With r2SCAN, we obtain for tetragonal BeZnPb2As4 [I-42m, No. 121] a density of electronic states g(E) within roughly 0.2 eV on either side of the Fermi level of 0.052 states/eV per atom.
Calculations on PbCu3S2Se2 [Fmm2] with r2SCAN yield a density of electronic states g(E) within roughly 0.2 eV on either side of the Fermi level of 0.527 states/eV per atom.
Calculations on Lu3ScHfN4 [Cm] (+4.5% shear strain between [010] and [100]) with optPBE-vdW yield a density of electronic states g(E) within roughly 0.2 eV on either side of the Fermi level of 0.319 states/eV per atom.
Calculations on monoclinic La4Rh4InPb [C2/m, No. 12] with optPBE-vdW yield a density of electronic states g(E) within roughly 0.2 eV on either side of the Fermi level of 0.790 states/eV per atom.
With HSEsol, we obtain for rhombohedral Sc3O [R-3c, No. 167] a density of electronic states g(E) within roughly 0.2 eV on either side of the Fermi level of 0.752 states/eV per atom.
Calculations on W2C [P-31m] (+2% biaxial strain in the (11-20) plane, other dimensions held) with PBEsol yield a density of electronic states g(E) within roughly 0.2 eV on either side of the Fermi level of 0.604 states/eV per atom, an E_strained − E_unstrained of 23.54 meV/atom and an average in-plane stress (tensile positive) of 15.10 GPa.
Calculations on hexagonal LuAuSi [P-6m2, No. 187] (+1.5% uniaxial strain along [0001]) with vdW-DF-cx yield a density of electronic states g(E) within roughly 0.2 eV on either side of the Fermi level of 0.302 states/eV per atom.
With r2SCAN, we obtain for monoclinic V2TaC2 [C2/c, No. 15] (on the lattice of Zr2TaC2) a density of electronic states g(E) within roughly 0.2 eV on either side of the Fermi level of 0.477 states/eV per atom, a spin polarization near the Fermi level of -11.09 %, a Hill-averaged shear modulus GH of 63.24 GPa, a modulus of elasticity (Hill average) of 82.74 GPa, a maximum spin magnetic moment on a single atom of 1.461 μ_B and a Voigt-Reuss-Hill Poisson ratio ν_VRH of -0.346.
Calculations on rhombohedral Hf5C4O [R-3m, No. 166] (-2% uniaxial strain along [11-20]) with r2SCAN yield a density of electronic states g(E) within roughly 0.2 eV on either side of the Fermi level of 0.266 states/eV per atom, an E_strained − E_unstrained of 6.874 meV/atom and a longitudinal stress in uniaxial tension (+) or compression (−) of -8.936 GPa.
Calculations on orthorhombic Nb5In3 [Cmmm, No. 65] with PBEsol yield a density of electronic states g(E) within roughly 0.2 eV on either side of the Fermi level of 0.641 states/eV per atom, a Hill-averaged shear modulus GH of 58.52 GPa, a modulus of elasticity (Hill average) of 155.6 GPa, a Voigt-Reuss-Hill Poisson ratio ν_VRH of 0.329, a longitudinal acoustic velocity (polycrystalline average) of 5.045 km/s and a polycrystalline transverse sound velocity of 2.546 km/s.
With HSE06, we obtain for CuIr7 [Fm-3m] (-3% biaxial strain in the (001) plane, other dimensions held) (remark: doubtful: the average over energy may be far from the value at the Fermi level itself, and can even change the other way) a density of electronic states g(E) within roughly 0.2 eV on either side of the Fermi level of 0.667 states/eV per atom.
With HSE06, we obtain for tetragonal UGeSe [I4/mmm, No. 139] a density of electronic states g(E) within roughly 0.2 eV on either side of the Fermi level of 0.184 states/eV per atom, a spin polarization near the Fermi level of 10.31 % and a maximum spin magnetic moment on a single atom of 1.941 μ_B. Experimentally, it has an ordered moment of 0.3 μB (UGeTe type, for U).
Calculations on Zr3Ru2Pt [P4/mmm] with r2SCAN (remark: doubtful) yield a density of electronic states g(E) within roughly 0.2 eV on either side of the Fermi level of 0.603 states/eV per atom.
With optB88-vdW, we obtain for rhombohedral Sc2AlB2N5 [R3m, No. 160] (at 1.5 GPa) a density of electronic states g(E) within roughly 0.2 eV on either side of the Fermi level of 0.430 states/eV per atom.
Calculations on SrMgNi2Si2 [P-3m1] with HSE12 yield a density of electronic states g(E) within roughly 0.2 eV on either side of the Fermi level of 0.257 states/eV per atom.
Calculations on monoclinic Pt4MgGa5 [Cm, No. 8] (-1% uniaxial strain along [001]) with PBEsol yield a density of electronic states g(E) within roughly 0.2 eV on either side of the Fermi level of 0.257 states/eV per atom, an E_strained − E_unstrained of 0.670 meV/atom and a longitudinal stress in uniaxial tension (+) or compression (−) of -1.276 GPa.